First-principles data

Within r2SCAN meta-GGA, BeGaAlTe4 in I-4 (+1.6% biaxial strain in the (001) plane) is found to have a calculated energy gap of 1.4 eV. Experimentally, SiC (hexagonal, P63mc) at ambient pressure has a band gap of 3.0 eV (293 K). Within HSE06 hybrid DFT, SiC in Imm2, No. 44 (10 GPa) is found to have a calculated energy gap of 1.2 eV. Ag2H6P2IBr in Pm, No. 6 was studied in HSE06 hybrid DFT, where its calculated energy gap equals 3.5 eV. Within HSE06 hybrid DFT, Mg4InGaSb2N8 in Pm, No. 6 is found to have a calculated energy gap of 2.4 eV.